Computed values

r2SCAN+rVV10 run on B2TeS2 [R-3m] finished: density ρ = 3.96 g/cc, energy relative to competing phases = 118 meV atom⁻¹, E_coh per atom = 4.52 eV atom⁻¹, density of states at the Fermi level = 0.22 per eV per atom
r2SCAN+rVV10 run on BiGa2O5 [P21/c] finished: density ρ = 7.86 g/cc, energy relative to competing phases = 66 meV atom⁻¹, E_coh per atom = 4.57 eV atom⁻¹, density of states at the Fermi level = 0.15 per eV per atom
DFT-r2SCAN run on Co3NiSn2 [P-3] finished: E_form = -0.03 eV atom⁻¹
r2SCAN+rVV10 run on Mn3In2Ga2Al2Te12 [Pmm2] finished: spin-spiral stabilization energy relative to the most stable collinear configuration = 1.7 meV per magnetic atom, spin-spiral rotation angle per unit length = 269 ° per nm, pitch length of the magnetic spiral = 13 Å